Crystal	Symmetry	Theory	Remark	ΔE_f [eV/atom]
Mo5RuCuAl	Pmm2	PET-OMat-S (machine-learned potential)	-	0.0
LaHfPd2	P4/mmm	rev-vdW-DF2	doubtful: it includes the strain energy of another functional's geometry	-0.7
Cs2CuPbF6	Fm-3m	DFT (PBEsol)	-	-2.3
HfIrRh2	P4/mmm	PET-OMAD-S (machine-learned potential)	-	-0.8
In4BP5	R3m	AM05	doubtful: it includes the strain energy of another functional's geometry	0.0
SrAgSi3	I4mm	PET-OMAD-S (machine-learned potential)	-	-0.3
Ag2Al2TeSe3	C2	rSCAN	doubtful: it includes the strain energy of another functional's geometry	-0.7
NaTiPoTe	R-3m	DFT (PBEsol)	-	-0.6